Formula, Case, Method, Remark, Result
amorphous phase of In-Ga-Zn-O with 1:1:2 cation stoichiometry, "O atom (bonded to 2 In and 1 Zn; 3.00 Å from the defect) at an O vacancy (charge 0; the missing O was bonded to 1 In and 2 Zn; nearest metals In at 1.8 Å, Zn at 1.8 Å, Zn at 2.2 Å, Zn at 2.8 Å and In at 3.4 Å)", LAK on r2SCAN geometries, such values missed their lab check; a learned potential made the glass, quadrupole coupling C_Q of ¹⁷O 5.29 MHz
amorphous InGaZnO4, "O atom (bonded to 1 In and 2 Ga at 1.82 to 2.06 Å), defect-free, quenched sample 3", r2SCAN with semicore states, such values missed their lab check; a learned potential made the glass, quadrupole coupling C_Q of ¹⁷O 4.61 MHz
amorphous phase of In-Ga-Zn-O with 3:1:2 cation stoichiometry, "O atom (bonded to 1 In and 2 Ga; 3.59 Å from the defect) at interstitial H (charge -1; as a hydroxyl; nearest metals Ga at 2.5 Å, In at 2.8 Å, Zn at 2.8 Å, Zn at 3.2 Å and Ga at 3.3 Å)", LAK on r2SCAN geometries, "such values missed their lab check; a learned potential made the glass; it may ionize in a larger cell; metals trap two of the electrons, and in HSE06 such forms are almost never as stable as charge +1", quadrupole coupling C_Q of ¹⁷O 3.66 MHz
amorphous phase of In-Ga-Zn-O with 1:2:1 cation stoichiometry, "O atom (bonded to 2 Ga and 2 Zn; 3.03 Å from the defect) at an O vacancy (charge 0; the missing O was bonded to 3 Ga; nearest metals Ga at 1.6 Å, Ga at 1.6 Å, Ga at 2.4 Å, Ga at 3.2 Å and Zn at 3.4 Å)", LAK on r2SCAN geometries, such values missed their lab check; a learned potential made the glass, quadrupole coupling C_Q of ¹⁷O 2.72 MHz
amorphous In-Ga-O with In:Ga = 1:5, "O atom (bonded to 3 Ga; 3.52 Å from the defect) at an O vacancy holding two H (charge +2; as one H on metal and a hydroxyl; the missing O was bonded to 3 Ga; nearest metals Ga at 2.0 Å, Ga at 2.2 Å, Ga at 2.6 Å, Ga at 3.2 Å and Ga at 3.4 Å)", LAK on r2SCAN geometries, such values missed their lab check; a learned potential made the glass, quadrupole coupling C_Q of ¹⁷O 5.09 MHz
amorphous In-Ga oxide (In:Ga = 1:2), "O atom (neighbours Ga at 1.83 Å (which has 4 O), In at 2.08 Å (5 O), In at 2.08 Å (4 O); 2.09 Å from the defect) at an O vacancy holding one H (charge +1; as H on metal; the missing O was bonded to 4 In; nearest metals In at 2.1 Å, In at 2.2 Å, In at 2.3 Å, Ga at 3.3 Å and In at 3.6 Å)", LAK on r2SCAN geometries, such values missed their lab check; a learned potential made the glass, quadrupole coupling C_Q of ¹⁷O 4.98 MHz; field-gradient asymmetry η 0.41
amorphous phase of In-Ga-Zn-O with 2:1:1 cation stoichiometry, "O atom (of a hydroxyl; neighbours Ga at 1.94 Å (which has 4 O), Zn at 2.19 Å (5 O), Zn at 2.31 Å (4 O); H at 0.973 Å; 0.97 Å from the defect) at interstitial H (charge +1; as a hydroxyl; nearest metals Zn at 2.4 Å, Ga at 2.5 Å, In at 2.7 Å, Zn at 2.8 Å and Ga at 3.1 Å)", r²SCAN, such values missed their lab check; a learned potential made the glass, quadrupole coupling C_Q of ¹⁷O -5.94 MHz; field-gradient asymmetry η 0.76
amorphous phase of In-Ga-Zn-O with 5:1:3 cation stoichiometry, "O atom (of a hydroxyl; neighbours In at 2.16 Å (which has 6 O), In at 2.17 Å (6 O), In at 2.38 Å (5 O); H at 1.003 Å; 1.0 Å from the defect) at interstitial H (charge +1; as a hydroxyl; nearest metals Zn at 2.4 Å, In at 2.7 Å, In at 2.9 Å, In at 2.9 Å and In at 2.9 Å)", LAK on r2SCAN geometries, such values missed their lab check; a learned potential made the glass; includes a lasting rearrangement of the glass, quadrupole coupling C_Q of ¹⁷O -4.61 MHz; field-gradient asymmetry η 0.68
amorphous Ga-Zn-O with Ga:Zn = 5:1, "O atom (bonded to 3 Ga at 1.86 to 1.90 Å) (the 2nd highest in coupling of 3 such), quenched structure 2, no defects", r2SCAN with semicore states, such values missed their lab check; a learned potential made the glass, quadrupole coupling C_Q of ¹⁷O 5.26 MHz
amorphous phase of In-Ga-Zn-O with 3:1:1 cation stoichiometry, "O atom (bonded to 3 In; 2.95 Å from the defect) at interstitial H (charge -1; as H on metal; nearest metals In at 1.7 Å, In at 2.1 Å, In at 3.1 Å, In at 3.5 Å and Ga at 4.0 Å)", LAK on r2SCAN geometries, "such values missed their lab check; a learned potential made the glass; usually not the lowest form at this charge; includes a lasting rearrangement of the glass; the sign means little, as η is near 1", quadrupole coupling C_Q of ¹⁷O -4.24 MHz
amorphous phase of In-Ga-Zn-O with 1:3:2 cation stoichiometry, "O atom (neighbours Ga at 1.85 Å (which has 4 O), Ga at 1.88 Å (4 O), In at 2.12 Å (5 O); 2.57 Å from the defect) at an O vacancy (charge 0; the missing O was bonded to 1 In, 1 Ga and 1 Zn; nearest metals Zn at 1.5 Å, Ga at 1.6 Å, In at 2.5 Å, Ga at 3.1 Å and Ga at 3.1 Å)", HSE06 on r2SCAN geometries, such values missed their lab check; a learned potential made the glass, quadrupole coupling C_Q of ¹⁷O 5.88 MHz; field-gradient asymmetry η 0.58
amorphous phase of In-Ga-Zn-O with 2:1:2 cation stoichiometry, "O atom (bonded to 2 Ga and 2 Zn; 3.48 Å from the defect) at interstitial H (charge -1; as a hydroxyl; nearest metals Zn at 2.5 Å, In at 2.6 Å, Ga at 2.6 Å, Zn at 2.6 Å and Zn at 2.7 Å)", LAK on r2SCAN geometries, "such values missed their lab check; a learned potential made the glass; it may ionize in a larger cell; metals trap two of the electrons, and in HSE06 such forms are almost never as stable as charge +1", quadrupole coupling C_Q of ¹⁷O 1.57 MHz
amorphous In-Ga-O with In:Ga = 2:1, "O atom (bonded to 2 In and 1 Ga at 1.89 to 2.16 Å), quenched structure 2, no defects", HSE06 on r2SCAN geometries, such values missed their lab check; a learned potential made the glass, quadrupole coupling C_Q of ¹⁷O 5.16 MHz
amorphous phase of In-Ga-Zn-O with 3:2:1 cation stoichiometry, "O atom (bonded to 1 In and 2 Ga; 2.97 Å from the defect) at interstitial H (charge +1; as a hydroxyl; nearest metals Ga at 2.4 Å, Ga at 2.7 Å, In at 2.8 Å, Ga at 3.1 Å and Ga at 3.4 Å)", r²SCAN, such values missed their lab check; a learned potential made the glass, quadrupole coupling C_Q of ¹⁷O 5.99 MHz; field-gradient asymmetry η 0.24
amorphous In-Zn-O with In:Zn = 1:2, "O atom (bonded to 1 In and 3 Zn at 1.95 to 2.21 Å), quenched structure 2, no defects", LAK on r2SCAN geometries, such values missed their lab check; a learned potential made the glass, quadrupole coupling C_Q of ¹⁷O -2.67 MHz
amorphous phase of In-Ga-Zn-O with 1:4:1 cation stoichiometry, "O atom (bonded to 3 Ga at 1.84 to 1.95 Å), quenched structure 2, no defects", r2SCAN with semicore states, such values missed their lab check; a learned potential made the glass, quadrupole coupling C_Q of ¹⁷O 5.93 MHz